r2SCAN+D3(BJ) predicts that CuAl4InO8 (R3m) has an electron effective mass of 0.40 m_0. r²SCAN gives Pb4MgSe2Te3 (R3m) an electron effective mass of 0.23 m_0. GGA-PBEsol gives MgPb2S2Se (I4/mmm) (remark: doubtful) an electron effective mass of 0.24 m_0. r²SCAN gives Cs3Li3As2 (R-3m) an electron effective mass of 0.23 m_0. HSE06+D3(BJ) gives H2AlBr5 (P1) an electron effective mass of 0.40 m_0. r2SCAN+D4 gives MgCd3S2Se2 (Fmm2) an electron effective mass of 0.17 m_0. GGA-PBEsol gives Zn5S3SeTe (R3m) (remark: doubtful: the gap is so narrow that the bands may be inverted) an electron effective mass of 0.11 m_0. HSE gives CdHg2S2Se (R3m) an electron effective mass of 0.06 m_0. HSE predicts that Be2Si2N3Sb (C2) has an electron effective mass of 0.67 m_0. revTPSS gives PbAl2S4 (I422) an electron effective mass of 0.27 m_0. rev-vdW-DF2 gives Pb3Zn2Se2Te3 (Cm) an electron effective mass of 0.21 m_0. PBEsol+D3 gives Al3As2Sb (Imm2) an electron effective mass of 0.32 m_0. r²SCAN predicts that AgHg2InS4 (I-42m) (remark: doubtful: the gap is so narrow that the bands may be inverted) has an electron effective mass of 0.05 m_0. HSE gives Pb2GeSeTe2 (Imm2) an electron effective mass of 0.15 m_0. HSE gives AuAlSiSe4 (I-4) an electron effective mass of 0.19 m_0. r²SCAN gives B3PAsSb (Cm) an electron effective mass of 0.29 m_0. AM05 gives Rb2Pd3Se4 (Fmmm) an electron effective mass of 0.72 m_0. MGGAC gives SrCdC2N4 (R-3m) (1 + 1 superlattice) an electron effective mass of 0.64 m_0. AM05 predicts that Lu2Ti2O7 (C2/m) (remark: doubtful) has an electron effective mass of 2.29 m_0. LDA gives PoGa2Te4 (I4/m) an electron effective mass of 0.16 m_0. HLE17 gives SrSnTeO6 (P312) an electron effective mass of 0.58 m_0. HSE gives Cs2OsO2Br4 (C2/m) an electron effective mass of 0.96 m_0. r²SCAN predicts that Mg2Ta2O7 (C2/m) has an electron effective mass of 1.86 m_0. HSE06+D3(BJ) predicts that LaY2F3At6 (Cm) (remark: doubtful) has an electron effective mass of 0.46 m_0.